According to DFT-HSE06, Si hopping along Si⁰-Si¹⁺-O at a Si(111)/SiO2 interface, model A (entry 18: Si-Si 2.39 Å, Si-O-Si 135°) at -2.0% strain has a form. energy w.r.t. the atom in c-Si of 3.53 eV and a hopping barrier of 0.358 eV.